Computed values

diamond cubic silicon, S_Si–B_Si, charge state +1, C_3v symmetry / PBEsol at r2SCAN's lattice / mean distance from B to 3 Si neighbours (for the defect's B, 64-site cell, one k-point) 2.037 Å / mean distance from S to 3 Si neighbours (for the defect's S, 64-site cell, one k-point) 2.337 Å